First-principles data

GeO2-SiO2 glass (molar ratio 55:45) / r²SCAN+rVV10 (remark: a learned potential made the glass; the cells have voids; this method failed its lab check; its conductivities tend to be low) / κAF(600 K): 0.727 W/mK